DFT results

r²SCAN gives the (111) surface plane of intermetallic IrIn3 (P42/mnm) (terminated by In over 2 In) a workfunction of 4.33 eV. r²SCAN predicts that uranium tetraaluminide (Imma) has a volume of 19.0 Å3/atom. r²SCAN with HSE06 band edges gives the point defect Sb_Sn in Be2Sn2As3P (C2) an unpaired-electron count n_unp at a net charge of +1 of 0.00 and an unpaired-electron count n_unp at a net charge of 0 of 1. r²SCAN+rVV10 with HSE06 band edges gives the point defect Al_Zn in HgZn2Se3 (mercury zinc selenide) (Cc) (site 4a at 0.0 0.42 0.0, in the growth that favours it most) a ΔH_f (E_F = E_VBM + E_g/2) of -0.13 eV. r²SCAN predicts that the (001) surface of SrPd2As2 (I4/mmm) (ending in half a plane of Sr over As) has an outward shift δz of outer Sr atoms with respect to mid-slab of -0.30 angstrom. DD-RSH-CAM predicts that the point defect v_O in K2Na4Be2O5 (potassium sodium beryllium oxide) (P42/mnm) (site 2a at 0 0 0) (remark: further charges may be stable) has a (2+/+) CTL above the VBM of 3.80 eV, a (2+/+) CTL below the CBM of 2.83 eV, a (+/0) CTL above the VBM of 4.83 eV and a (+/0) CTL below the CBM of 1.79 eV. HSE predicts that the point defect v_Te in BaGeTeO6 (P-6c2) has a (2−/4−) CTL above the VBM of 4.38 eV and a (2−/4−) CTL below the CBM of 0.57 eV. r²SCAN predicts that a random substitutional alloy of SrCuS0.767Te0.233F (P4/nmm) has an E_f of -2.25 eV atom⁻¹.